DFT results

4H-SiC, complex of a H interstitial and the C self-interstitial, 4H polytype, charge 0, spin 1/2, about Cs symmetry, nucleus: H with 1 C at 1.09 Å, part of the defect, 2.04 Å from the atom with the most spin | PBEsol on HSE06 geometries | ¹H Fermi contact coupling -5.54 MHz | T(¹H) (A∥ = A$_{iso}$ + 2T) 3.35 MHz | Voronoi spin population of the atom 0.006 electrons
monoclinic HfO2 in P21/c, Al on Hf's site next to interstitial H, charge -1, spin 1/2, about C1 symmetry, nucleus: H with 1 O at 0.97 Å and 1 Hf at 2.56 Å, part of the defect, 2.56 Å from the atom with the most spin | DD-PBE0 on HSE06 geometries (remark: this charge is never the stable one) | ¹H Fermi contact coupling 2.29 MHz | T(¹H) (A∥ = A$_{iso}$ + 2T) 1.89 MHz | Voronoi spin population of the atom 0.007 electrons
Si, complex of an O interstitial and a H interstitial, charge 0, spin 1/2, about Cs symmetry, nucleus: H with 2 Si at 1.56 to 1.72 Å, part of the defect, 1.72 Å from the atom with the most spin | HSE06 (remark: this charge is never the stable one; probably depends on the cell's size) | ¹H Fermi contact coupling -27.2 MHz | T(¹H) (A∥ = A$_{iso}$ + 2T) 8.54 MHz | Voronoi spin population of the atom 0.063 electrons | s-projected spin magnetization within the atom's PAW sphere -0.007 electrons | p-projected spin magnetization within the atom's PAW sphere 0.005 electrons